Calculated properties

Task: estimate the DFT (PBEsol) result for a neutral H interstitial in Zr3B4 [Immm] (35-atom cell, B-rich).
Answer: defect formation energy -0.81 eV

Task: estimate the DFT (PBEsol) result for a neutral missing N atom in Nb3SiN [Cmcm] (vs. pure elements, 30 atoms/cell).
Answer: defect formation energy 2.65 eV

Q: What does DFT (PBEsol) give for Zr substituting for Ba (4-fold site) in palmierite-type Nb2Ba3O8 (1 of 6 replaced) (remark: doubtful)?
A: The substitutional energy is 4.05 eV.

Task: estimate the DFT (PBEsol) result for a (10-10) surface slab of CuZr6As2 (about 13 Å thick, orientation given in the ordered crystal's axes, with hafnium in place of the outermost zirconium).
Answer: near-Fermi-level density of states (DOS, window half-width ≈ 0.2 eV) 0.951 states/eV per atom

Q: What does r2SCAN+D3(BJ) give for Ta4SeS [Imma]?
A: The ρ_calc is 12.83 g/cc, the mean nearest-neighbour distance is 2.628 Å, the unit cell dimension a is 4.709 Å, the b is 4.717 Å, the unit cell dimension c is 19.45 Å and the mean interatomic distance between selenium and its 5 nearest neighbouring atoms is 2.704 Å.

Task: estimate the HSE06 hybrid DFT result for a (100)-oriented ZnZr2N surface [Cmcm] (film thickness 8.1 Å).
Answer: calculated band gap 0.00 eV

Task: estimate the DFT (PBEsol) result for Pt2PdSi2 [P4/mbm].
Answer: θD^el 260.6 K

Q: What does r2SCAN meta-GGA give for a (010)-oriented Co2Sc3Si4 surface [C2/m] (film thickness 7.8 Å)?
A: The near-Fermi-level density of states (DOS, window half-width ≈ 0.2 eV) is 0.814 states/eV per atom.

Q: What does DFT-LDA give for the (11-20) surface of KScS2 [R-3m] (7.6 Å film)?
A: The ionisation energy is 4.83 eV.

Q: What does r2SCAN meta-GGA give for a neutral Mo vacancy (site 2 of 3) in V3Mo5N8 [P-3m1] (32-atom cell)?
A: The near-Fermi-level density of states (DOS, window half-width ≈ 0.4 eV) is 0.454 states/eV per atom.

Q: What does HSE06 hybrid DFT give for the (110) surface of TaMnCo2 [Fm-3m] (6.2 Å film)?
A: The calculated band gap is 0.00 eV.

Task: estimate the TM result for Ag substituting for Cu in Al9Cu2Pt4 [P-1] (1 of 4 replaced).
Answer: near-Fermi-level density of states (DOS, window half-width ≈ 0.4 eV) 0.217 states/eV per atom

Task: estimate the r2SCAN meta-GGA result for the (10-10) surface of Pb4Cd2Se5Te [P-3m1] (3.7 Å film).
Answer: ionisation energy 5.08 eV

Q: What does vdW-DF3-opt2 give for ZnLaSi [P63/mmc]?
A: The near-Fermi-level density of states (DOS, window half-width ≈ 0.4 eV) is 0.619 states/eV per atom.

Task: estimate the HSEsol result for AlZn3Ca2 [P63/mmc].
Answer: mean atomic volume 19.9 A^3/atom

Q: What does DFT (PBEsol) give for InLa7 [Fm-3m]?
A: The near-Fermi-level density of states (DOS, window half-width ≈ 0.4 eV) is 1.373 states/eV per atom.

Task: estimate the DFT (PBEsol) result for a neutral O interstitial in TaNb3Co6Cu2 [Cm] (36-atom cell, from the pure elements).
Answer: defect formation energy -2.46 eV

Q: What does r2SCAN meta-GGA give for Zr2Hf2SO5 [P1]?
A: The mean interatomic distance between oxygen and its 4 nearest neighbouring atoms is 2.208 Å.

Q: What does r2SCAN meta-GGA give for a neutral missing H atom (1-fold site) in PdK3H5 [P4/mbm] (vs. pure elements, 36 atoms/cell)?
A: The defect formation energy is 1.24 eV.

Q: What does HSE06 hybrid DFT give for a (100)-oriented Zn2SnCdTe4 surface [I-4] (film thickness 9.8 Å)?
A: The ionisation energy is 5.56 eV.

Q: What does HSE06 hybrid DFT give for a (110)-oriented AuPtTi surface [I4mm] (film thickness 7.1 Å)?
A: The calculated band gap is 0.00 eV.

Q: What does HSE06 hybrid DFT give for molybdenum diphosphide (MoP2) [Cmc21]?
A: The near-Fermi-level density of states (DOS, window half-width ≈ 0.4 eV) is 0.123 states/eV per atom.

Q: What does DFT (PBEsol) give for a (11-20)-oriented Zn2HgS2Se surface [P3m1] (film thickness 9.9 Å)?
A: The EA is 4.40 eV.

Task: estimate the DFT (PBEsol) result for a (110)-oriented Ga4Co5Fe surface [P4/mmm] (film thickness 6.0 Å).
Answer: mean nearest-neighbour distance 2.404 Å, film thickness (nucleus to nucleus) 4.416 Å and closest atom–atom distance 2.351 Å

Task: estimate the r2SCAN+D3(BJ)-ATM result for Si substituting for Sn in BaSrHgSn [F-43m] (1 in 8).
Answer: substitutional energy 1.04 eV

Task: estimate the r2SCAN+D3(BJ) result for the (100) surface of Ba2Au2Sn [Immm] (7.1 Å film).
Answer: calculated band gap 0.00 eV

Task: estimate the r2SCAN meta-GGA result for ZrTiPt10 [C2/m].
Answer: near-Fermi-level density of states (DOS, window half-width ≈ 0.4 eV) 0.747 states/eV per atom and alloy formation enthalpy from the Cmmm parent compounds TiPt5 and ZrPt5 7.061 meV atom⁻¹

Q: What does M06-SX give for a neutral missing Te atom (site 1 of 4) in Hg3SeTe2 [P3m1] (36-site supercell)?
A: The calculated highest occupied to lowest unoccupied eigenvalue gap is 0.062 eV.

Task: estimate the optB86b-vdW result for Te substituting for Se in a sheet of Ni2SeS3 (1 of 6 replaced) (remark: doubtful).
Answer: ionisation energy 5.39 eV

Q: What does r2SCAN meta-GGA give for CdZnCs2As2 [P-4m2]?
A: The mean atomic volume is 30.4 A^3/atom.

Task: estimate the DFT (PBEsol) result for CsKH2Br4 [I422].
Answer: static dielectric constant 10.0

Task: estimate the r2SCAN meta-GGA result for AlGa2In4P7 [Cm].
Answer: calculated largest energy gap near the Fermi level 1.554 eV and calculated highest occupied to lowest unoccupied eigenvalue gap 1.554 eV